c-diindium trioxide, Oᵢ-Hᵢ associate, net magnetization 1 μB (q = +2), 0 μB (q = +1), metastable geometry for q = +1 by DD-r²SCAN (remark: the pair isn't bound at some charges; such values missed their lab check) → structural relaxation energy of the q = +2 state from the atomic positions of the q = +1 state 1.23 eV, Huang-Rhys parameter for charge state +2, from the relaxed geometry of charge state +1 33, effective vibrational energy ħΩ of the charge +2 state along the +2/+1 configuration coordinate 34 meV, structural relaxation energy of the q = +1 state from the atomic positions of the q = +2 state 1.59 eV, Huang-Rhys parameter for charge state +1, from the relaxed geometry of charge state +2 37, effective vibrational energy ħΩ of the charge +1 state along the +2/+1 configuration coordinate 40 meV
HfZrO4 in Pc, W on Hf's site next to interstitial H, net spin 2 μB at charge -1 and 1 μB at charge -2, in a metastable form at charge -2 by HSE06 (remark: such values missed their lab check) → structural relaxation energy of the q = -1 state from the atomic positions of the q = -2 state 1.25 eV, Huang-Rhys parameter for charge state -1, from the relaxed geometry of charge state -2 55, effective vibrational energy ħΩ of the charge -1 state along the -1/-2 configuration coordinate 19 meV, structural relaxation energy of the q = -2 state from the atomic positions of the q = -1 state 1.10 eV, Huang-Rhys parameter for charge state -2, from the relaxed geometry of charge state -1 45, effective vibrational energy ħΩ of the charge -2 state along the -1/-2 configuration coordinate 19 meV
beta-Ga2O3 in C2/m, K on Ga's site, on the Ga site with 6 O neighbours at a mean 2.00 Å, net spin 1 μB at charge -1 and 0 μB at charge -2 by HISS (remark: one charge is never the lowest (negative U); such values missed their lab check) → structural relaxation energy of the q = -1 state from the atomic positions of the q = -2 state 1.30 eV, Huang-Rhys parameter for charge state -1, from the relaxed geometry of charge state -2 34, effective vibrational energy ħΩ of the charge -1 state along the -1/-2 configuration coordinate 33 meV, structural relaxation energy of the q = -2 state from the atomic positions of the q = -1 state 1.42 eV, Huang-Rhys parameter for charge state -2, from the relaxed geometry of charge state -1 31, effective vibrational energy ħΩ of the charge -2 state along the -1/-2 configuration coordinate 41 meV
4H-carborundum, Hᵢ-Cl_{C} associate, h configuration on the C sublattice, M(q = +1) = 1 μ_B, M(q = 0) = 0 μ_B, with the q = +1 state metastable by r2SCAN (remark: depends on the cell's size; such values missed their lab check) → structural relaxation energy of the q = +1 state from the atomic positions of the q = 0 state 0.42 eV, Huang-Rhys parameter for charge state +1, from the relaxed geometry of charge state 0 6.9, effective vibrational energy ħΩ of the charge +1 state along the +1/0 configuration coordinate 54 meV, structural relaxation energy of the q = 0 state from the atomic positions of the q = +1 state 0.29 eV, Huang-Rhys parameter for charge state 0, from the relaxed geometry of charge state +1 4.6, effective vibrational energy ħΩ of the charge 0 state along the +1/0 configuration coordinate 52 meV
monoclinic hafnium(IV) oxide, Hᵢ-Nb_{Hf} associate, net magnetization 0 μB (q = +2), 1 μB (q = +1), metastable geometry for q = +1 by HSE06 (remark: the pair isn't bound at some charges; such values missed their lab check) → structural relaxation energy of the q = +2 state from the atomic positions of the q = +1 state 0.92 eV, Huang-Rhys parameter for charge state +2, from the relaxed geometry of charge state +1 15, effective vibrational energy ħΩ of the charge +2 state along the +2/+1 configuration coordinate 56 meV, structural relaxation energy of the q = +1 state from the atomic positions of the q = +2 state 0.92 eV, Huang-Rhys parameter for charge state +1, from the relaxed geometry of charge state +2 15, effective vibrational energy ħΩ of the charge +1 state along the +2/+1 configuration coordinate 55 meV
corundum (aluminum(III) oxide), Te_{O} center, net magnetization 1 μB (q = +5), 0 μB (q = +4), metastable geometry for q = +4 by DD-r²SCAN (remark: it has rearranged away from the named sites; an unsure charge correction; such values missed their lab check) → structural relaxation energy of the q = +5 state from the atomic positions of the q = +4 state 1.39 eV, Huang-Rhys parameter for charge state +5, from the relaxed geometry of charge state +4 31, effective vibrational energy ħΩ of the charge +5 state along the +5/+4 configuration coordinate 37 meV, structural relaxation energy of the q = +4 state from the atomic positions of the q = +5 state 1.35 eV, Huang-Rhys parameter for charge state +4, from the relaxed geometry of charge state +5 27, effective vibrational energy ħΩ of the charge +4 state along the +5/+4 configuration coordinate 41 meV
diamond cubic Si in Fd-3m, Zn on Si's site next to interstitial Cu, net spin 2 μB at charge +1 and 1 μB at charge 0 by HSE06 (remark: the spin is unsure; such values missed their lab check) → structural relaxation energy of the q = +1 state from the atomic positions of the q = 0 state 0.09 eV, Huang-Rhys parameter for charge state +1, from the relaxed geometry of charge state 0 4.8, effective vibrational energy ħΩ of the charge +1 state along the +1/0 configuration coordinate 20 meV, structural relaxation energy of the q = 0 state from the atomic positions of the q = +1 state 0.11 eV, Huang-Rhys parameter for charge state 0, from the relaxed geometry of charge state +1 5.1, effective vibrational energy ħΩ of the charge 0 state along the +1/0 configuration coordinate 22 meV
beta-trisilicon tetranitride, Vac_{N}-B_{Si} associate, N sublattice position coordinated by 3 Si atoms, mean separation 1.73 Å, total spin magnetization 1 μB (charge state -1), 0 μB (charge state -2) by HSE06 (remark: one charge is never the lowest (negative U); the pair isn't bound at some charges; such values missed their lab check) → structural relaxation energy of the q = -1 state from the atomic positions of the q = -2 state 1.94 eV, structural relaxation energy of the q = -2 state from the atomic positions of the q = -1 state 1.80 eV
wurtzite ZnO in P63mc, In on Zn's site next to interstitial H, net spin 1 μB at charge +1 and 0 μB at charge 0, in a metastable form at charge 0 by r2SCAN (remark: one charge is never the lowest (negative U); the pair isn't bound at some charges; one charge would lose its carrier to a band; such values missed their lab check) → structural relaxation energy of the q = +1 state from the atomic positions of the q = 0 state 0.54 eV, Huang-Rhys parameter for charge state +1, from the relaxed geometry of charge state 0 48, effective vibrational energy ħΩ of the charge +1 state along the +1/0 configuration coordinate 7 meV, effective vibrational energy ħΩ of the charge 0 state along the +1/0 configuration coordinate 19 meV, emission linewidth at 0 K for hole capture by the 0 charge state 0.36 eV
wurtzite gallium mononitride in P6₃mc, hexagonal, Vac_{Ga}-Mg_{Ga} associate, net magnetization 0 μB (q = 0), 1 μB (q = -1), metastable geometry for q = -1 by DD-r²SCAN (remark: a lower electronic state was found; such values missed their lab check) → structural relaxation energy of the q = 0 state from the atomic positions of the q = -1 state 1.06 eV, Huang-Rhys parameter for charge state 0, from the relaxed geometry of charge state -1 23, effective vibrational energy ħΩ of the charge 0 state along the 0/-1 configuration coordinate 42 meV, structural relaxation energy of the q = -1 state from the atomic positions of the q = 0 state 1.05 eV, Huang-Rhys parameter for charge state -1, from the relaxed geometry of charge state 0 25, effective vibrational energy ħΩ of the charge -1 state along the 0/-1 configuration coordinate 38 meV
w-aluminium nitride, P_{N} center, total magnetization (μB): 1 for q = +3, 0 for q = +2 by r2SCAN (remark: the same atoms are lower as another defect; one charge would lose its carrier to a band; such values missed their lab check) → structural relaxation energy of the q = +3 state from the atomic positions of the q = +2 state 0.65 eV, Huang-Rhys parameter for charge state +3, from the relaxed geometry of charge state +2 11, effective vibrational energy ħΩ of the charge +3 state along the +3/+2 configuration coordinate 50 meV, structural relaxation energy of the q = +2 state from the atomic positions of the q = +3 state 0.80 eV, Huang-Rhys parameter for charge state +2, from the relaxed geometry of charge state +3 13, effective vibrational energy ħΩ of the charge +2 state along the +3/+2 configuration coordinate 55 meV